DFT results

With DFT-PBE, we obtain for a neutral Ir vacancy in WTiIr2O8 [Immm] (24-atom cell, from the pure elements) (remark: doubtful: it includes the strain energy of another functional's geometry) a defect formation energy of 0.32 eV.
Calculations on a neutral P monovacancy (site 2 of 3) in Ga<sub>2</sub>NP [P3m1, No. 156] (supercell size: 36 atoms, reference: pure elements) with DFT-PBE yield a defect formation energy of 1.53 eV.
With DFT-PBEsol, we obtain for the neutral Ge self-interstitial in Si<sub>5</sub>C<sub>4</sub>Ge [Cm, No. 8] (supercell size: 30 atoms, reference: pure elements) (remark: doubtful) a defect formation energy of 6.13 eV.
Calculations on the neutral Ga self-interstitial in In<sub>2</sub>Ga<sub>4</sub>Sb<sub>3</sub>As<sub>3</sub> [P3m1, No. 156] (supercell size: 36 atoms, reference: pure elements) with PET-MAD-S 1.6 (machine-learned potential) yield a defect formation energy of 1.52 eV.
With vdW-DF-cx, we obtain for a neutral N monovacancy (next to 4 Ge) in SiGe<sub>5</sub>N<sub>8</sub> [R-3m, No. 166] (supercell size: 28 atoms, reference: pure elements) (remark: doubtful: it includes the strain energy of another functional's geometry) a defect formation energy of 2.86 eV.
Calculations on a neutral Cl monovacancy in vacancy-ordered double perovskite cesium hexachlorostannate (supercell size: 36 atoms, reference: pure elements) with AM05 (remark: doubtful: it includes the strain energy of another functional's geometry) yield a defect formation energy of 2.12 eV.
Calculations on a neutral Li antisite on the In site in lithium indium telluride (LiInTe<sub>2</sub>) [P3m1, No. 156] (supercell size: 36 atoms, reference: pure elements) with DFT-PBE yield a defect formation energy of 0.41 eV.
With DFT (LDA), we obtain for a neutral Mo vacancy in MoSeTe [P63mc] (24-atom cell, from the pure elements) (remark: doubtful: it includes the strain energy of another functional's geometry) a defect formation energy of 3.74 eV.